{"compound": "a free-standing (100) film of 6 cation layers cut from polar orthorhombic (Pca21) HfO2", "system": "polar axis c, 1×2 cell, bare, doped with 1 Si for Hf per 51 Å² cell, dopants in the second cation layer", "method": "one-shot HSE06 on r2SCAN+rVV10 orbitals and geometries", "remark": "the same calculation in r2SCAN+rVV10 missed its lab check; the doped film is only metastable; includes the doped film's leaving its phase with the dopants in the middle", "energy change on moving Si from the middle of the film to this site (negative if favorable) [eV per Si]": 0.306}
{"compound": "amorphous multicomponent oxide with In, Ga and Zn cations in a mole ratio of 2:1:1", "system": "O atom (neighbours Ga at 1.81 Å (which has 4 O), In at 2.11 Å (5 O), In at 2.13 Å (5 O)), undefected host, quenched structure no. 5, broadening width 1 eV, energies corrected to reproduce the experimental peak in ZnO", "method": "r2SCAN with a full core hole", "remark": "such values missed their lab check; a learned potential made the glass", "oxygen K-edge photoabsorption onset (defined by σ reaching 0.25 Mb) [eV]": 531.80, "centroid energy of the O K-edge absorption spectrum between 528 and 548 eV [eV]": 538.72, "O K-edge XANES peak energy (peak 1 of 4) [eV]": 533.1, "O K-edge photoabsorption peak location (no. 2 of 4) [eV]": 538.0, "O K-edge absorption peak energy (3rd of 4 peaks) [eV]": 539.4, "4th peak energy in O K-XANES (of 4 peaks) [eV]": 543.5}
{"compound": "gaseous Y(OMe)3", "system": "name: trimethoxoyttrium", "method": "binary-encounter-Bethe (BEB) theory on G0W0 levels//ωB97X-D3(BJ)", "remark": "not checked against measurements", "Maxwellian electron-impact ionization rate coefficient at Te = 2 eV [m³/s]": 5.7e-16, "Maxwellian electron-impact ionization rate coefficient at Te = 3 eV [m³/s]": 4.4e-15, "Maxwellian electron-impact ionization rate coefficient at Te = 5 eV [m³/s]": 2.7e-14, "Maxwellian electron-impact ionization rate coefficient at Te = 10 eV [m³/s]": 1.4e-13}
{"compound": "amorphous ternary oxide containing gallium and zinc in a mole ratio of 1 to 2", "system": "H atom (of a hydroxyl; nearest O at 0.969 and 2.31 Å; its O has Zn at 2.08 Å (which has 4 O), Zn at 2.21 Å (3 O), Zn at 2.24 Å (5 O)) at interstitial H (charge -1; as a hydroxyl; nearest metals Zn at 2.3 Å, Zn at 2.4 Å, Zn at 2.6 Å, Zn at 2.7 Å and Ga at 3.0 Å)", "method": "r2SCAN", "remark": "such values missed their lab check, which had only other elements; a learned potential made the glass; metals trap two of the electrons, and in HSE06 such forms are almost never as stable as charge +1; includes a lasting rearrangement of the glass", "C_Q (e²qQ/h) of ²H [MHz]": 0.297, "electric field gradient asymmetry parameter": 0.04}
{"compound": "bare surface of noncrystalline Al₂O₃", "system": "etch step CHF3(g) → CF2 (near the surface, with no covalent bond to it) + F (on 1 Al) + H (on 1 O) (CHF3 breaking its C-F bond), 1.11 nm² surface cell", "method": "transition-state theory on r2SCAN+rVV10", "remark": "not checked against measurements; one patch of a glass that a learned potential made; other bonds change too", "log₁₀[r(1 Torr, 25 °C)/s⁻¹] for reaction from the gas phase (r per free site)": 4.5, "log₁₀[r(1 Torr, 250 °C)/s⁻¹] for reaction from the gas phase (r per free site)": 3.4, "log₁₀[r(1 Torr, 600 °C)/s⁻¹] for reaction from the gas phase (r per free site)": 3.0, "log10 k (k in s⁻¹, reaction from the adsorbed state, 25 °C)": 5.5, "log10 k (k in s⁻¹, reaction from the adsorbed state, 250 °C)": 8.6, "log10 k (k in s⁻¹, reaction from the adsorbed state, 600 °C)": 10.4}
{"compound": "Si at the interface of a Σ13 (510)[001] symmetric tilt bicrystal of fcc Cu", "system": "dopant on Cu site, 3.07 dopant atoms/nm²", "method": "r2SCAN", "min. Si-Cu interatomic distance, d_min [Å]": 2.28, "Bader charge on the silicon solute [e]": 0.20, "expansion normal to the boundary relative to the clean boundary [Å]": -0.01}
{"compound": "HfO2", "space_group": "Pca21", "system": "Sc on Hf's site next to a vacancy of O, charge +2, spin 1/2, on the O site with 3 Hf at a mean 2.10 Å, about C1 symmetry, nucleus: O with 2 Hf at 2.06 to 2.18 Å and 1 Sc at 2.09 Å, 2.73 Å from the atom with the most spin", "method": "PBEsol on HSE06 geometries", "remark": "the electron may be partly the host's own; the sign means little, as η is near 1", "¹⁷O quadrupolar coupling constant CQ [MHz]": -0.86}
{"compound": "wurtzite GaN", "system": "In on the Ga site paired with a N vacancy defect, charge 0, spin 1/2, about Cs symmetry, nucleus: Ga with 3 N at 1.93 to 1.97 Å, 3.32 Å from the atom with the most spin, mean of 2 alike", "method": "r2SCAN on HSE06 geometries", "CQ(⁶⁹Ga) [MHz]": 33.4, "spin-up minus spin-down electron count in the atom's Voronoi cell [electrons]": 0.124}
{"compound": "bare wurtzite ZnO(10-10)", "system": "ordered monolayer of the alcohol C10H5F17O (R-OH → RO* + H*, R = 1H,1H,2H,2H-perfluorodecyl, H* on a surface anion), 1.99 molecules per nm², 1 per cell", "method": "rev-vdW-DF2", "remark": "this kind of calculation missed its lab check", "SAM thickness (uncoated surface's top atom to molecules' top atom, H atoms excluded) [Å]": 9.0}
{"compound": "gas-phase dissociative electron attachment e⁻ + In(SiMe3)Cl2 → InCl2 + SiMe3⁻", "method": "CCSD(T)//ωB97X-D3(BJ)", "remark": "not checked against measurements", "0 K thermochemical threshold energy [eV]": 1.96}
{"compound": "Cl_O in low-density a-InGaZnO₄ (4.75 g/cm³)", "system": "at the oxygen position bound to zinc at 1.95, 2.00 and 2.05 Å and to indium at 2.06 Å before defect formation", "method": "r2SCAN", "remark": "a learned potential made the glass; not checked against measurements; one site in one model; includes a lasting rearrangement of the glass", "Fermi level, counted upwards from the conduction band minimum, at which the ion takes two electrons and parts into a neutral O vacancy and a distant ion (charge +1) [eV]": 0.18}
{"compound": "cubic AlRh", "space_group": "Pm3̄m", "system": "Ta on the Rh site", "method": "PBEsol on r2SCAN geometries", "remark": "not checked against measurements", "Ta impurity formation energy, referenced to bulk Ta and bulk Rh [eV]": 3.39}
{"compound": "wurtzite AlN", "space_group": "P6₃mc", "system": "Be on the Al site paired with S on the N site, charge +1, spin 1/2, about Cs symmetry, nucleus: Al with 4 N at 1.89 to 1.90 Å, 2.85 Å from the atom with the most spin", "method": "HSE06", "remark": "the isotropic part lacks core polarization", "smallest-magnitude principal value of the ²⁷Al hyperfine tensor [MHz]": 6.15, "principal ²⁷Al hyperfine coupling of second-largest magnitude [MHz]": 6.16, "largest-magnitude principal component of A(²⁷Al) [MHz]": 7.39}
{"compound": "trigonal V₂N", "space_group": "P3̄1m", "system": "interstitial Mn diffusion", "method": "r2SCAN", "Bader charge of Mn in the lowest-energy configuration [e]": -0.98, "m_Mn, lowest-energy state [Bohr magnetons]": 0, "ΔV_rel (ground state) [Å3]": 13.3, "nearest manganese-vanadium separation in the lowest-energy state [Å]": 2.02}
{"compound": "amorphous Ga-Zn oxide (Ga:Zn = 2:1)", "system": "Ga atom (bonded to 5 O; to 4 O without the defect; 3.39 Å from the defect) at an O vacancy (charge +2; the missing O was bonded to 2 Ga and 1 Zn; nearest metals Ga at 2.3 Å, Ga at 2.5 Å, Ga at 2.6 Å, Zn at 3.1 Å and Ga at 3.4 Å)", "method": "HSE06 on r2SCAN geometries", "remark": "such values missed their lab check; a learned potential made the glass", "⁷¹Ga QCC (C_Q) [MHz]": -21.4}
{"compound": "MgO", "space_group": "Fm-3m", "system": "Sc on Mg's site next to interstitial H, charge +1, spin 1/2, about C3v symmetry, nucleus: O with 1 H at 1.74 Å and 6 Mg at 2.09 to 2.19 Å, 1.74 Å from the atom with the most spin", "method": "r2SCAN on HSE06 geometries", "remark": "this charge is never the stable one", "¹⁷O quadrupolar coupling constant CQ [MHz]": -1.90, "spin-up minus spin-down electron count in the atom's Voronoi cell [electrons]": 0.167}
{"compound": "monoclinic ZrO2", "space_group": "P21/c", "system": "C on O's site next to N on O's site, charge +3, at a 3-fold site of O, C1 symmetry", "method": "HSE06 at r2SCAN's lattice", "d(C–N) at the defect [Å]": 1.171}
{"compound": "wurtzite Zn0.67Mg0.33O with Al on 12.5% of the cation sites and compensating vacancies on 6.25% of the cation sites", "system": "stress-free, one quasi-random Zn23Mg16Al6O48 cell, uniform polarization reversal through the layered hexagonal structure", "method": "PBEsol", "half the switched polarization along c [μC/cm2]": 80.4}
{"compound": "SiH₄* → SiH₃* + H* on O-precovered, Si-terminated tetragonal WSi₂(112) (14.5 O/nm²)", "system": "surface cell area 1.24 nm²", "method": "RPBE//rev-vdW-DF2", "remark": "the surface itself rearranges; the layer has a lower arrangement that the search missed; the barrier may be too high, as the path starts above the reactants' lowest state; the layer rearranges into a higher form than its reference, and a lower one may exist; may include a further rebuilding of the surface; the reactant is unbound in this method, so this means little", "transition-state energy relative to the adsorbed reactant [eV]": 2.50}
{"compound": "amorphous In-Ga-Zn oxide (In:Ga:Zn = 3:1:1)", "system": "H atom (neighbours Zn at 1.63 Å (which has 3 O), In at 1.77 Å (4 O); nearest O at 2.36 and 2.53 Å) at an O vacancy holding one H (charge -1; as H on metal; the missing O was bonded to 2 In and 2 Zn; nearest metals Zn at 1.7 Å, In at 1.9 Å, Zn at 2.2 Å, In at 2.4 Å and Zn at 3.3 Å)", "method": "HSE06 on r2SCAN geometries", "remark": "such values missed their lab check, which had only other elements; a learned potential made the glass; it may ionize in a larger cell; metals trap two of the electrons, and in HSE06 such forms are almost never as stable as charge +1", "C_Q (e²qQ/h) of ²H [MHz]": 0.097, "electric field gradient asymmetry parameter": 0.20}
{"compound": "cubic Al₂Pt", "space_group": "Fm3̄m", "system": "Au diffusion by exchange with a vacancy, Al-substitutional, in a pair with V_Al, rich limits at Δμi = 0 or zero vacancy formation energy, whichever is reached first, without other compounds", "method": "PBEsol on r2SCAN geometries", "remark": "the same calculation in r2SCAN missed its lab check; an upper bound; diffusion in real samples may be far faster", "Q with thermal equilibrium vacancies (Pt-rich limit) [eV]": 2.02, "Q with thermal equilibrium vacancies (Al-rich limit) [eV]": 3.32}
{"compound": "Zn₂SnO₄ (P₄₁₂₂) with a 3.12% Ti fraction on the Zn sublattice (7.7×10²⁰ cm⁻³)", "system": "dopants: neutral and periodic, site neighbors: 6 O, lattice: undoped r2SCAN, SOC: off", "method": "LAK on r2SCAN geometries", "remark": "not checked against measurements", "shift due to doping of the lowest-energy majority-spin level arising from the splitting of the valence band maximum (VBM) [eV]": -0.235, "spectral weight carried by the lowest level split from the top of the valence band, for majority spin [%]": 7, "shift due to doping of the second-lowest majority-spin level arising from the splitting of the valence band maximum (VBM) [eV]": -0.005, "VBM spectral weight in the second lowest of its split levels (majority spin) [%]": 83}
{"compound": "adsorbate-free RuO₂(110)", "system": "etch step CCl4(g) → CCl3 (on 1 Ru) + Cl (on 1 Ru), where the CCl3 is held only through its Cl, with no bond from its C to the surface (CCl4 breaking its C-Cl bond), 1.18 nm² surface cell", "method": "r2SCAN+rVV10", "remark": "not checked against measurements; a far lower form of the product probably exists; r2SCAN+rVV10's magnetism here may be an artefact", "Ea,rev [eV]": 0.04}
{"compound": "the reaction Ru(chd)(CO)* → Ru(CO)* + chd* on Ru(10-15)", "system": "chd: 1,3-cyclohexadiene", "method": "harmonic transition-state theory on RPBE//rev-vdW-DF2", "remark": "an adsorbate's ring lies on the surface, and has nearly left its metal", "log10 of the forward rate coefficient in s⁻¹ at 200 °C": 7.7, "log10 of the forward rate coefficient in s⁻¹ at 300 °C": 8.8, "log10 of the forward rate coefficient in s⁻¹ at 400 °C": 9.6}
{"compound": "amorphous multicomponent oxide with In, Ga and Zn cations in a mole ratio of 2:3:1", "system": "O atom (bonded to 2 In and 1 Ga; 3.74 Å from the defect) at an O vacancy (charge +2; the missing O was bonded to 4 In; nearest metals In at 2.0 Å, In at 2.3 Å, In at 2.3 Å, In at 2.4 Å and Ga at 3.8 Å)", "method": "LAK on r2SCAN geometries", "remark": "such values missed their lab check; a learned potential made the glass; includes a lasting rearrangement of the glass", "¹⁷O quadrupolar coupling constant C_Q [MHz]": 5.68}
{"compound": "hexagonal BN", "system": "Cu interstitial", "method": "DD-RSH-CAM", "remark": "a lower state may be missing; less sure for a partly filled d or f shell; a charge may not be stable; this method missed its lab check", "trap level Et − Ev (+1/0) [eV]": 5.36, "donor ionization energy (+1/0) [eV]": 1.37, "acceptor ionization energy (0/−1) [eV]": 5.59, "trap depth Ec − Et (0/−1) [eV]": 1.14}
{"compound": "4H-SiC", "system": "Al on the Si site paired with Sc on the Si site, charge-state-specific ground-state geometry", "method": "r2SCAN", "remark": "not checked against measurements", "defect relaxation volume in charge state -1 at EF = E_VBM [Å3]": 12.7, "trace of the relaxation volume tensor for q = -1, EF at the CBM [Å3]": 12.4, "formation energy shift per percent of tensile biaxial (001) strain, q = -1, at EF = EV [meV/%]": -363, "strain derivative of the defect formation energy for uniaxial stress along [100] (tensile strain positive), charge state -1, EF at the VBM, minimum over defect orientations [meV/%]": -151, "formation energy change per unit tensile strain under [100] uniaxial stress, highest value over orientations, q = -1, EF at the valence band maximum [meV/%]": -142}
{"compound": "NH₂/NH-terminated β-Si₃N₄(0001) (6.0 NH₂ nm⁻², 6.0 NH nm⁻²)", "system": "band of the Si-N stretch of NH bonded to Hf and Si (one mode per cell) at the reacting site after the step N-H* + Hf(NEtMe)4 → N-Hf(NEtMe)3* + HNEtMe, cell area 1.5 nm²", "method": "PBEsol", "remark": "not checked against measurements; the product may have lower forms", "IR intensity per cell with the field normal to the surface [km/mol]": 9.4}
{"compound": "amorphous multicomponent oxide with In, Ga and Zn cations in a mole ratio of 5:1:3", "system": "Zn atom (bonded to 5 O at 2.01 to 2.27 Å), pristine structure from quench run 6", "method": "r2SCAN", "remark": "such values missed their lab check; a learned potential made the glass", "zinc-67 quadrupolar coupling C_Q [MHz]": 11.1, "electric field gradient asymmetry parameter": 0.20}
{"compound": "uncoated RuAl(110) substrate", "system": "ordered monolayer of the carboxylic acid C19H38O2 (R-COOH → RCOO* + ½ H2, R = octadecyl)", "method": "r2SCAN+rVV10 on rev-vdW-DF2 geometries", "remark": "not checked against measurements; r2SCAN+rVV10's magnetism here may be an artefact; a small difference, which magnifies errors", "differential reaction energy per molecule from 3.19 to 3.99 molecules/nm² (negative = favorable) [eV]": -3.0, "differential reaction energy per molecule from 3.99 to 5.32 molecules/nm² (negative = favorable) [eV]": -3.2}
{"compound": "SiO2 on Si(001) (model 3)", "system": "Si atom (bonded to 2 O at 1.64 Å, 1 N at 1.68 Å and 1 Si at 2.29 Å; bonded to the added N; 0.6 Å into the Si from the interface) at a regular Si-Si bond with added NH (charge 0; 1.2 Å into the Si from the interface) in a stack", "method": "PBEsol ΔSCF on HSE06 geometries", "remark": "atoms' shifts narrowly missed their lab check; one small model of the interface; the frozen core made Si's shifts 12% too large in test molecules", "Si 2p binding energy shift with respect to the average in the interior of defect-free silicon [eV]": 1.79, "initial-state component of the Si 2p binding-energy shift, referenced to the average peak position inside the pristine silicon [eV]": 0.74, "Si 2p final-state shift, referenced to the mean peak position in the interior of the pristine Si [eV]": 1.05}
{"compound": "cubic CoSi", "space_group": "P2₁3", "system": "random distribution of interstitial nitrogen, 12.0 for every 100 sites of the host lattice, starting from ferromagnetic order", "method": "LDA on PBEsol geometries", "remark": "not fully relaxed", "average magnitude of the atomic magnetic moments [Bohr magnetons]": 0.00, "largest local magnetic moment magnitude [Bohr magnetons]": 0.01}